Simulation summary

With PBE+D3(BJ), we obtain for PtAsBr (P3m1) a B0 of 38 GPa.
Calculations on a (100)-oriented surface of ruthenium dioxide (RuO2) (P4_2/mnm) (4.5 Å thick film) with DFT (PBEsol) yield a surface energy σ of 1.71 J m-2.
With DFT (PBEsol), we obtain for S substituting for Cl in Mg2PCl (R3m) (under +1.2% of biaxial strain in the (0001) plane (on the ordered crystal's own axes), 1 in 7) (remark: doubtful: it includes the strain energy of another functional's geometry) a ΔE_sub of 0.41 eV.
Calculations on a (100)-oriented surface of PdPtGeSi (Pmn2_1) (7.2 Å thick film) with DFT (PBE) yield an electron work function of 4.64 eV.
Calculations on a neutral Li vacancy (13-fold site) in Li15Si4 (I-43d) (38-atom cell) with DFT (PBEsol) (remark: doubtful) yield an electronic density of states near the Fermi level (within about 0.4 eV) of 0.300 states/eV per atom.
With DFT (PBEsol), we obtain for CoAl2 (P-3m1) an electronic density of states near the Fermi level (within about 0.4 eV) of 0.719 states/eV per atom, a spin polarisation near the Fermi level of -40.12 % and a largest local spin magnetic moment μ_spin of 1.446 μ_B.
Calculations on As substituting for Te (next to 2 Bi and 1 Sb) in a sheet of BiSbTe3 (1 in 12) with SCAN yield an electron work function of 5.25 eV.
Calculations on Ga6P3Sb2As (C2) with DFT (PBE) yield a mean bond length at the Sb site for 4-fold coordination of 2.619 Å and a mean bond length at the As site for 4-fold coordination of 2.482 Å.
With DFT (PBE), we obtain for a (10-10)-oriented surface of hexagonal cadmium sulfide (10.9 Å thick film) a surface energy σ of 0.32 J m-2.
With DFT (r2SCAN), we obtain for the (100) surface of YMnSi (P4/nmm) (9.7 Å film) an electronic density of states near the Fermi level (within about 0.2 eV) of 0.633 states/eV per atom, a spin polarisation near the Fermi level of -19.58 % and a largest local spin magnetic moment μ_spin of 2.865 μ_B.
With PET-MAD-S 1.6 (machine-learned potential), we obtain for NbTaCTe (Imm2) a Voigt–Reuss–Hill shear modulus of 89.43 GPa, an isotropic Young's modulus in the Voigt–Reuss–Hill (VRH) scheme of 222.7 GPa, a Poisson's ratio (Voigt–Reuss–Hill average) of 0.245, a longitudinal sound speed in the polycrystalline material of 5.053 km/s, a polycrystalline shear wave velocity of 2.937 km/s and a Debye temperature from elastic wave velocities of 380.7 K.
Calculations on the (001) surface of ullmannite-type PdSbS (P213) (6.3 Å film) with DFT (PBEsol) (remark: doubtful: it includes the strain energy of another functional's geometry) yield a surface energy σ of 0.73 J m-2.
Calculations on Ag2Li (P-3m1) with DFT (PBE) yield an electronic density of states near the Fermi level (within about 0.2 eV) of 0.289 states/eV per atom and an average band velocity magnitude at EF of 10.91 10⁵ m/s.
Calculations on a neutral Al-site vacancy (site 1 of 2) in Al2GaP3 (P3m1) (24-site supercell) with DFT (PBEsol) yield a calculated largest Eg near the Fermi energy of 1.092 eV and a calculated HOMO-LUMO gap of 0.000 eV.
Calculations on a (001)-oriented surface of Zn2Mg3O5 (Immm) (7.5 Å thick film) with PBEsol+D3(BJ) yield an ionization energy of 4.10 eV.
With SevenNet-0 (machine-learned potential), we obtain for a neutral O vacancy in rutile GeO2 (P42/mnm) (24-atom cell, O-rich) a formation energy E_f of 4.73 eV.